First-principles data

LDA on rescaled PBEsol geometries run on Co in Fm-3m, No. 225, (301) face, unreconstructed (100) vicinal (remark: not checked against measurements) finished: surface energy = 3.42 J/m² [experiment: Co (Fm-3m): mean surface energy = 2.282 J/m² (high temperature, near melting point)]
HSE06 on r²SCAN geometries run on amorphous In-Ga-Zn oxide (In:Ga:Zn = 1:4:1), In atom (bonded to 5 O; 3.12 Å from the defect) at interstitial H (charge -1; as H on metal; nearest metals Ga at 1.6 Å, Ga at 2.1 Å, In at 3.1 Å, Ga at 3.3 Å and Ga at 3.4 Å) (remark: such values missed their lab check, which had only other elements; a learned potential made the glass; usually not the lowest form at this charge; includes a lasting rearrangement of the glass) finished: ¹¹⁵In NQCC (C_Q) = 121 MHz
r²SCAN+rVV10 run on bare Mo(110), band of the C-H stretch of CH bonded to two C and two Mo (the lower in wavenumber of 2 such; one mode per cell) at the reacting site after the step C5H5* → C5H4* + H* (earlier: Cp is adsorbed alone), 1.1 nm² cell (remark: not checked against measurements; the product may have lower forms) finished: integrated IR absorption intensity per cell, polarised along the surface normal = 0.1 km/mol
PBEsol on HSE06 geometries run on monoclinic ZrO2, fluorine–niobium complex (F_i–Nb_Zr), charge -1, spin 1/2, about C1 symmetry, nucleus: Zr with 7 O at 2.04 to 2.30 Å, 3.8 Å from the atom with the most spin (remark: not checked against measurements) finished: quadrupolar coupling constant of ⁹¹Zr = -27.3 MHz
r2SCAN run on amorphous indium gallium oxide with an atomic In:Ga ratio of 3:1, In atom (bonded to 5 O and 1 H; to 6 O without the defect; 2.03 Å from the defect) at an O vacancy holding one H (charge -1; as H on metal; the missing O was bonded to 3 In and 1 Ga; nearest metals In at 1.9 Å, In at 2.0 Å, Ga at 2.1 Å, In at 2.7 Å and Ga at 3.7 Å) (remark: not checked against measurements; a learned potential made the glass; it may ionize in a larger cell; metals trap two of the electrons, and in HSE06 such forms are almost never as stable as charge +1; without the cell's charged background, about 0.2 eV higher per unit of positive charge; with the core hole its sign may differ) finished: initial-state In 1s core-level shift (CLS) from the mean In binding energy in the defect-free film = 0.22 eV, initial-state In 1s core-level binding energy shift relative to the same atom in the defect-free structure = 0.44 eV
r2SCAN run on C in Fd-3m, No. 227, C vacancy at the Lomer edge dislocation, Burgers vector 1/2⟨110⟩, line along ⟨110⟩, glide plane (001), core structure: 5/7 ring, one defect per 10.1 Å of line (remark: not checked against measurements; the crystal between the cell's cores is strongly sheared) finished: core-site defect level (+1/0) above bulk Ev = 0.25 eV, core-site defect level (0/-1) above bulk Ev = 1.74 eV, core-site defect level (-1/-2) above bulk Ev = 2.97 eV, bulk defect level (+1/0) above Ev = 0.39 eV, bulk defect level (0/-1) above Ev = 1.81 eV, bulk defect level (-1/-2) above Ev = 4.19 eV
HSE06 run on α-Al2O3 in R-3c, Y on Al's site next to Y on Al's site, charge +1, spin 1/2, about C1 symmetry, nucleus: Al with 6 O at 1.82 to 2.01 Å, 2.01 Å from the atom with the most spin (remark: the isotropic part lacks core polarization) finished: smallest-magnitude principal component of A(²⁷Al) = -8.73 MHz, ²⁷Al principal hyperfine constant Aii (middle in magnitude) = -14.7 MHz, largest-magnitude principal component of A(²⁷Al) = -14.8 MHz
LAK on r²SCAN geometries run on R3m-phase InGaZnO4 doped on the Zn site at Sn/(Sn + Zn) = 25 at.% (3.1×10²¹ Sn atoms/cm³), Ga/Zn layer-ordered crystal, periodic neutral dopants on Cs sites, pristine r2SCAN cell, no SOC (remark: not checked against measurements; the host is distorted throughout the cell; another form is close in energy, and other methods may prefer it) finished: calculated center of gravity of the in-gap impurity band relative to the valence-band maximum = 2.49 eV, calculated E_min − E_VBM for the impurity band in the gap = 1.44 eV, calculated upper edge of the in-gap impurity band relative to the VBM = 2.81 eV, fractional occupation of the impurity band in the band gap = 100 %, Sn-projected weight of the in-gap impurity band = 31 %, projection of the in-gap impurity band onto the atoms adjacent to Sn = 44 %
r²SCAN+rVV10 run on anti-aligned MgBr2-on-HfSe2 bilayer under in-plane interlayer translation from the AbC AcB to the AbC BaC registry, stacking listed bottom to top, anions in uppercase, layers strained to a common in-plane lattice constant (remark: not checked against measurements) finished: lattice constant = 3.774 Å, biaxial lattice strain on HfSe2 = 0.68 %, biaxial lattice strain on MgBr2 = -1.23 %, change in the electrostatic potential step (top vacuum minus bottom vacuum) = -36.1 mV, switchable out-of-plane polarization P_2D (half the absolute change in dipole per area) = 0.160 pC/m, binding energy between the layers in the AbC AcB stacking = 13.57 meV Å⁻²
r²SCAN on r²SCAN+rVV10 geometries run on hydroxylated anatase TiO2(001), with 4.7 terminal OH per nm², surface O atom (bonded to Ti, and to Ti of the adsorbate; 0.4 Å above the adsorbate-free surface's top heavy atom) beside the adsorbed product of the step O-Ti(C5Me5)(OMe)2* + H2O → O-Ti(C5Me5)(OH)(OMe)* + MeOH (earlier: Ti(C5Me5)(OMe)3 binds at O-H and loses OMe as MeOH), coverage 0.78 per nm² (remark: the real surface's full reconstruction is left out; the product may have lower forms) finished: Q_Bader of O (ground state) = -1.11 e, atoms-in-molecules (AIM) charge on O with the core vacancy present and its charge counted = -0.71 e
RPBE + transition-state theory with r²SCAN vibrations run on MoSi2 in I4/mmm, interstitial Mo (remark: the same calculation in r2SCAN missed its lab check on diffusion in compounds; its lowest form is Mo on Si's site plus Si interstitial; a lower path may exist) finished: lg D of the migrating defect in the [001] direction (c axis), D in cm² s⁻¹, 300 °C = -20.8
HSE06 ΔSCF on r²SCAN+rVV10 geometries run on AlN(10-10) with one OH on each surface Al atom and one H on each surface N atom, surface O atom (bonded to 2 H and Al; donating an H bond to F, donating an H bond to O; 0.1 Å above the adsorbate-free surface's top heavy atom) beside intact adsorbed WF6, adsorbate coverage of 1.08 per nm² (remark: its lab check passed, but had no case like this; the surface is metastable, as it has a lower form; partly dissociated, with a bond stretched by over 18%; at best metastable, as a reacted form is lower; a bond of the surface opens) finished: BE(O 1s) relative to E_vac of the surface prior to adsorption (single-line experimental calibration) = 538.71 eV
binary-encounter-Bethe (BEB) theory on Hartree-Fock orbitals with an ωB97M-V threshold run on gaseous SiH3(OtBu), name: (tert-butoxy)silane (remark: this method missed its lab check) finished: maximum total EI cross section = 15.6 Å²
HSE06 ΔSCF on r²SCAN+rVV10 geometries run on α-cristobalite SiO2(101) with 4.9 single silanols per nm², C atom (in a molecule with no bond to the surface; bonded to H and 2 C; one of 4 alike) of intact adsorbed benzotriazole, coverage 0.61 per nm² (remark: not checked against measurements) finished: core-level C 1s binding-energy shift (relative to C bonded to H and 2 C in gaseous benzotriazole, a mean over 4 such atoms) = -0.02 eV
HSE06 run on cubic Y2O3 in Ia-3, Al on Y's site next to interstitial O, charge +1, spin 1/2, on the Y site with 6 O at a mean 2.28 Å, about C1 symmetry, nucleus: O with 1 Al at 1.94 Å and 3 Y at 2.33 to 2.51 Å, 3.04 Å from the atom with the most spin (remark: this charge is never the stable one) finished: oxygen-17 hyperfine interaction tensor eigenvalue closest to zero = 0.69 MHz, intermediate-magnitude principal value of the ¹⁷O hyperfine tensor = 0.84 MHz, principal component of A(¹⁷O) with the largest absolute value = -8.81 MHz, core correction A1c to the ¹⁷O Fermi-contact hyperfine coupling = 2.46 MHz
RPBE on r²SCAN geometries run on Ti2N (titanium nitride) in P42/mnm, No. 136, vacancy-assisted calcium migration, substitutional on the Ti site, paired with V_Ti (remark: the same calculation in r2SCAN missed its lab check) finished: activation energy of diffusion at a fixed vacancy concentration = 1.93 eV
r²SCAN+rVV10 run on RuCp2 adsorbed on bare GaSb(110), coverage 0.63 per nm², intact finished: E_def,surf = 0.05 eV, ΔE_def of the adsorbate = 0.02 eV, interaction energy of adsorbate and substrate frozen in their adsorbed geometries = -0.74 eV, non-local dispersion part of the adsorption energy = -0.45 eV
LAK on r²SCAN geometries run on amorphous indium zinc oxide with an atomic In:Zn ratio of 1:2, O atom (bonded to 1 In and 3 Zn; 2.88 Å from the defect) at an O vacancy holding one H (charge +1; as H on metal; the missing O was bonded to 1 In and 3 Zn; nearest metals Zn at 1.9 Å, Zn at 1.9 Å, In at 2.4 Å, Zn at 2.8 Å and In at 3.0 Å) (remark: such values missed their lab check; a learned potential made the glass; includes a lasting rearrangement of the glass) finished: C_Q(¹⁷O) = -0.68 MHz
ωB97M-V/C-PCM//B3LYP-D4 run on the aqueous cleavage of the Ta-O bond of TaO(OH)2-OTaO(OH)2 (a cluster model of Ta2O5) by OH⁻, 4 further explicit waters, etchant at 1 mol/L, hydrolysis (remark: this method missed its lab check; includes the metal's uptake of water; the metal may hold too few waters; forms with a further bridge, which can be much lower, were left out) finished: Gibbs free energy of the reactant complex relative to the separated reactants at 25 °C = -206.6 kJ mol⁻¹, ΔG(separated reactants → TS) at 25 °C for Ta–O rupture = -136.8 kJ mol⁻¹, G(product complex) − G(separated reactants) at 25 °C = -176.5 kJ mol⁻¹
transition-state theory on PBEsol run on Pt adatom at a close-packed Ta(110) step (remark: the same calculation in r2SCAN+rVV10 missed its lab check on barriers) finished: terrace diffusion hop rate per path at 25 °C = 2.5 s⁻¹, terrace diffusion hop rate per path at 100 °C = 550 s⁻¹, terrace diffusion hop rate per path at 250 °C = 260000 s⁻¹, terrace diffusion hop rate per path at 400 °C = 7.8e+06 s⁻¹
r²SCAN+rVV10//rev-vdW-DF2 run on the reaction Zr(CH3NCH2)(N(CH3)2)3* → Zr(N(CH3)2)3* + CH3NCH2* on Al-terminated D023-ZrAl3(110) (remark: the same calculation in rev-vdW-DF2 missed its lab check) finished: ETS − EIS, with the adsorbed reactant as initial state = 0.90 eV
r2SCAN run on TiC (titanium carbide) in Fm-3m, No. 225, added Au atom, kick-out configuration on an C site finished: q_Bader(Au) = -0.70 e, Au magnetic moment = 0 Bohr magnetons, Ω_rel = 24.8 Å^3, minimum Au-C distance = 2.19 Å, minimum Au-Ti distance = 2.42 Å
RPBE run on Al3Sc intermetallic in Pm-3m, No. 221, Cu₃Au-type, simple shear on the (110) plane in the [001] direction, other stress components relaxed finished: shear stress (true) at 1.4% applied shear strain = 0.99 GPa, shear stress (true) at 3.5% applied shear strain = 2.41 GPa, shear stress (true) at 7% applied shear strain = 4.60 GPa, shear stress (true) at 10.5% applied shear strain = 6.76 GPa, shear stress (true) at 14% applied shear strain = 8.69 GPa, shear stress (true) at 17.5% applied shear strain = 10.2 GPa
RPBE on rescaled rev-vdW-DF2 geometries run on Al-terminated Al3Ti(110) surface covered by a layer of F atoms, 5.7 fluorine atoms per square nanometer (remark: the same calculation in rev-vdW-DF2 missed its lab check on pure metals) finished: average adsorption energy per F atom relative to HF(g) − ½ H2(g), negative if exothermic = -1.29 eV